Calculated properties

Task: estimate the DFT (r2SCAN) result for an O atom (bonded to 1 Ga and 3 Zn; 2.98 Å from the defect) at an O vacancy holding two H (charge 0; as two H on metals; the missing O was bonded to 3 In and 1 Zn; nearest metals Zn at 1.9 Å, In at 2.2 Å, In at 2.2 Å, In at 2.3 Å and Zn at 3.0 Å) in InGaZnO4 with an amorphous structure (remark: not checked against measurements; a learned potential made the glass; with the core hole its sign may differ).
Answer: initial-state O 1s core-level shift (CLS) from the mean O binding energy in the defect-free film 0.87 eV and ΔE_B(O 1s, initial state) with respect to the same site in the defect-free cell 0.09 eV